When SrPb2SnTe3S (Pm, #6) is calculated with DFT (r2SCAN), the average distance from the Sr site to its 6 nearest neighbors is 3.256 Å.